Simulation summary

crystal  symmetry  method  volume [Å³ per atom]
RuBiPb  Fdd2, orthorhombic  SOGGA  23.4